Simulation summary

Ti4SiBi2 (space group I4/mcm) was studied in r2SCAN, where its mean Bader basin volume (Ti) equals 12.5 Å³, its mean Bader basin volume (Si) equals 19.3 Å³ and its mean Bader basin volume (Bi) equals 33.5 Å³. Mg7In2Al2 (space group C2/m) was studied in r2SCAN, where its nearest neighbours (Al–Al) equals 2.88 Å, its nearest neighbours (Mg–Mg) equals 2.89 Å, its nearest neighbours (Mg–Al) equals 2.90 Å and its nearest neighbours (Mg–In) equals 2.92 Å.